formula  symmetry  case  theory  electron affinity [eV]
AgGaS2  Pna21  (010) surface, 7.9 Å film  GGA-PBEsol  4.18
(11$\bar{2}$0)-oriented Ti$_{2}$WSiC$_{4}$ surface  P3m1  6.5 Å thick film  SOGGA  3.75
SrMoO4  Cmcm  (100) surface, 3.8 Å film  TASK  2.08
(010)-oriented LaCO surface  C2/m  7.9 Å thick film  r²SCAN+D4  1.51